Calculated properties

| formula | space group | system | functional | remark | result |
|---|---|---|---|---|---|
| a free-standing (110) film of 12 cation layers cut from polar orthorhombic (Pca21) HfO2 | - | polar axis c, bare | r2SCAN+rVV10 | not checked against measurements | average cation Bader charge in cation layer 1 from the surface (averaged over both surfaces) 2.57 e; average cation Bader charge in cation layer 2 from the surface (averaged over both surfaces) 2.65 e; average cation Bader charge in cation layer 3 from the surface (averaged over both surfaces) 2.66 e; average cation Bader charge in cation layer 4 from the surface (averaged over both surfaces) 2.66 e; average cation Bader charge in cation layer 5 from the surface (averaged over both surfaces) 2.66 e; average cation Bader charge in cation layer 6 from the surface (averaged over both surfaces) 2.66 e |
| alpha-aluminum oxide | - | C_O, charge +3, C1 symmetry, local vibrational mode: the 2nd highest of 2, an asymmetric O-C-O stretch | DFT-r2SCAN | may lie within the host's longitudinal optical band | KE(defect C)/KE(mode) 0.48; modal KE fraction (O neighbour, 1.45 Å from defect C) 0.20; modal KE fraction (O neighbour, 1.42 Å from defect C) 0.06; modal KE fraction (Al neighbour, 2.16 Å from defect C) 0.02; inclination to the c axis of the motion of the carbon atom in the defect 68 ° |
| Ru(0001) with adsorbed CCHCH₂CO | - | - | optB88-vdW//rev-vdW-DF2 | the same calculation in rev-vdW-DF2 missed its lab check | formation energy E_f with respect to gaseous CH₄, H₂O and H₂ 3.48 eV |
| parallel-stacked bilayer WSi₂N₄ (AbBcBbA BcCaCcB) | - | stacking listed bottom to top, anions in uppercase, symmetric dual-gate doping, electronic temperature 300 K, fixed atomic positions | rev-vdW-DF2 with spin-orbit coupling | not checked against measurements | share of the conduction electrons in layer 1 from the bottom at n2D = 0.3×10¹³ cm⁻² 0.05; share of the conduction electrons in layer 2 from the bottom at n2D = 0.3×10¹³ cm⁻² 0.95; share of the conduction electrons in layer 1 from the bottom at n2D = 1×10¹³ cm⁻² 0.26; share of the conduction electrons in layer 2 from the bottom at n2D = 1×10¹³ cm⁻² 0.74; share of the conduction electrons in layer 1 from the bottom at n2D = 3×10¹³ cm⁻² 0.40; share of the conduction electrons in layer 2 from the bottom at n2D = 3×10¹³ cm⁻² 0.60 |
| the reaction Ti(N(CH3)2)2Cl2(g) + Si3H8(g) → TiSi2(s) + 2 CH3NCH2(g) + SiCl2(g) + 5 H2(g) | - | - | rev-vdW-DF2 | this method missed its lab check, putting depositions too far uphill | ΔEel for the reaction 3.74 eV; Gibbs free energy of reaction at 200 °C and 1 bar partial pressure of each gas -0.20 eV; Gibbs free energy of reaction at 300 °C and 1 bar partial pressure of each gas -0.90 eV; Gibbs free energy of reaction at 400 °C and 1 bar partial pressure of each gas -1.61 eV |
| SiHF adsorbed on Si-terminated ZrSi2(021) (axes c < a < b) | - | - | r2SCAN+rVV10//rev-vdW-DF2 | the same calculation in rev-vdW-DF2 missed its lab check | formation energy E_f with respect to gaseous HF, SiH₄ and H₂ -2.04 eV |
| reaction Ir(MeCp)(cod)* + O* → Ir(cyclo[CCH2CH2CHCHCH2CH2CH])(MeCp)* + OH* on Ir(111) | - | cod: 1,5-cyclooctadiene | rev-vdW-DF2 | this method puts whole depositions too far uphill | reaction energy relative to isolated adsorbed species, without coadsorbate interactions -2.38 eV |
| Ti | P63/mmc | Cu on Ti's site | optB86b-vdW on r2SCAN geometries | not checked against measurements | dissolution energy of Cu, referenced to bulk Cu 0.11 eV |
| a-InGaZnO₄ at a low density of 5.24 g/cm³ | - | Zn atom (bonded to 4 O; 3.07 Å from the defect) at an O vacancy (charge 0; the missing O was bonded to 2 Ga and 1 Zn; nearest metals Ga at 1.5 Å, Ga at 1.6 Å, Zn at 1.9 Å, Zn at 3.1 Å and Ga at 3.7 Å) | HSE06 on r2SCAN geometries | such values missed their lab check; a learned potential made the glass | C_Q (e²qQ/h) of ⁶⁷Zn 29.6 MHz |
| rutile SnO2 | P42/mnm | N on O's site, charge 0, spin 1/2, about C2v symmetry, nucleus: Sn with 5 O at 2.03 to 2.07 Å and 1 N at 2.10 Å, 2.1 Å from the atom with the most spin | DFT-HSE06 | the isotropic part lacks core polarization | principal ¹¹⁹Sn hyperfine coupling constant of smallest magnitude 301 MHz; ¹¹⁹Sn HFC tensor principal value (second largest in magnitude) 306 MHz; A(¹¹⁹Sn) principal value (largest in magnitude) 332 MHz |
| gaseous Fe(nacnac)2 | - | nacnac: N,N'-dimethyl-2,4-pentanediiminato | PBE0-D3(BJ) | a ground state's spin is unsure | coordination bond length Fe-N, central atom to ligand 1.995 Å; IAO charge on the central Fe 1.30 e; atoms-in-molecules (AIM) charge of the central Fe atom 1.36 e |
| gaseous Al(CH3CH(CH2)CH3)2(MeCp) | - | - | PBE0-D3(BJ) | - | minimum centre–ligand Al–C bond length 1.982 Å; maximum aluminum-carbon bond distance, central atom to ligand 2.356 Å; intrinsic atomic orbital (IAO) charge on the central Al 1.09 e; QTAIM charge on the central Al atom 2.31 e |
| Cu(111) with adsorbed C₂H₆ | - | - | r2SCAN+rVV10//rev-vdW-DF2 | the same calculation in rev-vdW-DF2 missed its lab check | E_ads (negative if bound) -0.28 eV; formation energy relative to CH₄(g) and H₂(g) 0.53 eV |
| conversion of adsorbed MoO₂(CH₃)Cl and adsorbed hydrogen into adsorbed MoO₂Cl and adsorbed CH₄ on Mo(321) | - | - | harmonic transition-state theory on r2SCAN+rVV10//rev-vdW-DF2 | the same calculation in rev-vdW-DF2 missed its lab check on barriers; the saddle is only one stage's, and another may be higher; DFT didn't follow the whole path | log10 of the forward rate coefficient in s⁻¹ per surface site at 200 °C, for unit coverages of the reactants -1.8; log10 of the forward rate coefficient in s⁻¹ per surface site at 300 °C, for unit coverages of the reactants 0.9; log10 of the forward rate coefficient in s⁻¹ per surface site at 400 °C, for unit coverages of the reactants 2.7; log10 of the reverse rate constant in s⁻¹ at 300 °C, per site at unit coverages 4.3 |
| Zn–Sr pair (neutral atoms, isolated) | - | lowest-lying state found, classical elastic scattering, repulsive part of the interaction, vs. relative kinetic energy | scalar-relativistic PBE0 | not checked against measurements | σMT(E = 100 eV) 4.10 Å²; σMT(E = 300 eV) 2.49 Å²; σMT(E = 1000 eV) 1.39 Å²; σMT(E = 3000 eV) 0.730 Å² |
| disilicon dinitride oxide | Cmc2₁, orthorhombic | hydrogen diffusing interstitially, path: the lowest for long-range travel along one line, charge -1 | DFT-r2SCAN | not checked against measurements | activation energy for migration 0.93 eV |
| clean NiAl(110) slab | - | surface Al atom (bonded to 6 Ni and 2 Al, and to F of the adsorbate; 0.1 Å above the adsorbate-free surface's top heavy atom) beside reacted hexafluorobutadiene (split into 2 × F (on Al) and C4F4 (on Al and Ni)), adsorbed at an areal density of 1.08/nm² | RPBE ΔSCF on r2SCAN+rVV10 geometries | its lab check passed, but had no case like this; other products may be lower | binding energy offset of the aluminum 2p3/2 photoemission peak from the substrate's own peak 0.40 eV |
| tetragonal (P42/nmc) HfO2 with Lu on 3.12% of the cation sites and Nb on 3.12% of the cation sites | - | stress-free, one quasi-random Hf30LuNbO64 cell | r2SCAN+rVV10 | - | ECN(O) 3.3; mean bond distance of O to its bonded neighbours 2.133 Å |
| amorphous In-Ga-Zn oxide (In:Ga:Zn = 1:2:1) | - | O atom (neighbours Ga at 1.86 Å (which has 4 O), Ga at 1.88 Å (4 O), Zn at 2.11 Å (4 O); 2.43 Å from the defect) at interstitial H (charge 0; as H on metal; nearest metals Zn at 1.8 Å, Ga at 2.5 Å, Ga at 2.9 Å, Ga at 3.0 Å and Ga at 3.1 Å) | HSE06 on r2SCAN geometries | a learned potential made the glass; this form is never the stable one in HSE06 | local s spin magnetization inside the PAW sphere 0.005 electrons; p-orbital spin population in the atom's PAW sphere 0.060 electrons |
| Cu vacancy on Al-terminated C2/m CuAl(110) | - | lowest-energy termination of the ideal cut, indices refer to the β = 125° cell | PBEsol + transition-state theory with r2SCAN vibrations | the same calculation in r2SCAN missed its lab check on pure metals' adatoms; its lowest form is Al vacancy plus Al on Cu's site; a lower path may exist; a lower form of the defect may exist; may depend on the cell's size; this ideal face wouldn't be stable in equilibrium; the path runs obliquely to this direction | log10 of the defect diffusivity perpendicular to [1-10] in cm²/s at 300 °C -11.7 |
| formation of the MoClBr⁺/Br⁻ ion pair in electron collisions with free MoClBr₂ molecules | - | - | PBE0-D3(BJ)//ωB97X-D3(BJ) | not checked against measurements | thermochemical threshold at 0 K 8.60 eV |
| wurtzite Al0.75Sc0.25N with C on 2.08% of the anion sites and O on 2.08% of the anion sites | - | stress-free, one quasi-random Al36Sc12CN46O cell | DFT-PBEsol | not checked against measurements | unit-cell edge length a 3.236 Å; unit-cell dimension along the c axis 4.961 Å |
| Si(111) with a monolayer of H (one on each outermost Si atom) | - | etch step (*Si)3Si• + COF2(g) → (*Si)3SiF + COF(g) (the dangling bond taking F from COF2), lateral cell size: 1.15 nm² | RPBE//r2SCAN+rVV10 | not checked against measurements | adsorption energy E_ads before reaction (negative = exothermic) 0.08 eV; E(separated products) − E(separated reactants) -0.47 eV; reaction energy before product desorption (relative to isolated reactants) -0.42 eV; E_des of the gaseous product -0.05 eV |
| α-cristobalite SiO2(101) with 4.9 single silanols per nm² | - | C atom (in a molecule with no bond to the surface; bonded to 3 H and S) of intact adsorbed MeSO3H, coverage 0.61 per nm² | r2SCAN+rVV10 | - | d(C–H) 1.09 Å; d(C–S) 1.77 Å; perpendicular height above the outermost heavy atom of the adsorbate-free substrate 1.4 Å |